RbTiNbO5 (space group Pnma, orthorhombic) by DFT-r2SCAN -> volumetric mass density 4.35 g cm⁻³, energy above the convex hull of competing phases -18 meV per atom, crystal binding energy relative to isolated atoms 6.24 eV atom⁻¹
Bi2Sb2Te3 (space group R-3m, rhombohedral) by r²SCAN+rVV10 -> magnetic moment per atom 0.00 μB/atom
AgAlP2S6 (space group Fdd2, orthorhombic) by r²SCAN+rVV10 -> volumetric mass density 3.00 g cm⁻³, energy above the convex hull of competing phases 6 meV per atom, crystal binding energy relative to isolated atoms 3.76 eV atom⁻¹
LaBi3Ni4O12 (space group P1, triclinic) by r²SCAN+U+rVV10 -> magnetic moment per atom 0.00 μB/atom
ZrFe2Si2 (103) surface (space group I4/mmm, tetragonal), no spin by DFT-r2SCAN -> electron work function 4.79 eV
Lu2CBi (space group P6_3/mmc, hexagonal) by DFT-r2SCAN -> shear modulus 53 GPa, Young's modulus of elasticity 133 GPa
Rh5Ga2Al (space group Pbam) by DFT-r2SCAN -> r.m.s. velocity on the Fermi surface 2.63 10⁵ m/s, plasma frequency ωp along a 2.83 eV, plasma frequency along the b axis 2.08 eV, c-axis plasma energy ħω_p 3.31 eV
Mn3Pt (space group P-4m2, tetragonal) by DFT-r2SCAN -> magnetic moment per atom 0.00 μB/atom
rock-salt LaN (210) surface by DFT-r2SCAN -> surface formation energy 0.87 J/m²
Sn5SbTe4 (space group I4/mmm) by DFT-r2SCAN -> incompressibility 44 GPa
ZrAsTe (space group Immm, orthorhombic) by r²SCAN+rVV10 -> volumetric mass density 6.83 g cm⁻³, energy above the convex hull of competing phases -13 meV per atom, crystal binding energy relative to isolated atoms 4.87 eV atom⁻¹, density of states at the Fermi level 0.12 per eV per atom
FeTi2O5 (space group Cmcm), (110) surface, on: cation, u: Fe 1 by r²SCAN+U with 1 eV on Fe (remark: with the H2O split) -> H2O adsorption energy (ΔE_ads) at a cationic metal or metalloid center -1.04 eV, cation-site adsorption energy of CO relative to that of H2O 0.61 eV